Calculated properties

DFT (PBEsol) predicts that Ga3AlP2As2 (Amm2) has a lowest zone-centre optic mode frequency (negative when imaginary) of 60.25 cm⁻¹, an average κ_L at 300 K of 30.95 W/(m K) and an average κ_L at 300 K (isotopically pure) of 31.64 W/(m K).
PET-MAD-S 1.6 (machine-learned potential) gives tetragonal SrInAlTe4 (P4/nbm, #125) a lowest zone-centre optic mode frequency (negative when imaginary) of 46.59 cm⁻¹, an average κ_L at 300 K of 1.495 W/(m K), a basal-plane (⊥ c) lattice thermal conductivity at T = 300 K of 1.171 W/(m K), a lattice contribution to the c-axis thermal conductivity at 300 K of 2.142 W/(m K) and an average κ_L at 300 K (isotopically pure) of 1.508 W/(m K).